Calculated properties

Sr2Cu2ZrS5 (C2/m, #12); strained cells' stresses (r2SCAN); input longitudinal modulus for the AMSET calculation 108 GPa
Ga4GeSb2Se (I-42m, #121); strained cells' stresses (r2SCAN+rVV10); input longitudinal modulus for the AMSET calculation 104 GPa
AgZn2InS4 (I-4, #82), temperature: 900, bands: hse06, carriers: holes, doping: 19; strained cells' stresses (r2SCAN); input longitudinal modulus for the AMSET calculation 101 GPa
sulvanite-type Cu3VTe4 (P-43m), temperature: 600, carriers: electrons, doping: 19; strained cells' stresses (r2SCAN+rVV10); input longitudinal modulus for the AMSET calculation 65 GPa
BaSiP2 (C2/c); strained cells' stresses (r2SCAN+rVV10); input longitudinal modulus for the AMSET calculation 106 GPa
AgCd2GaSe2S2 (Cm), temperature: 600, carriers: electrons, doping: 19; strained cells' stresses (r2SCAN+rVV10); input longitudinal modulus for the AMSET calculation 73 GPa
CaBi2Se4 (R-3m, #166), temperature: 900, carriers: electrons, doping: 19; strained cells' stresses (r2SCAN+rVV10); input longitudinal modulus for the AMSET calculation 66 GPa
orthorhombic zinc silicon nitride; strained cells' stresses (r2SCAN); input longitudinal modulus for the AMSET calculation 383 GPa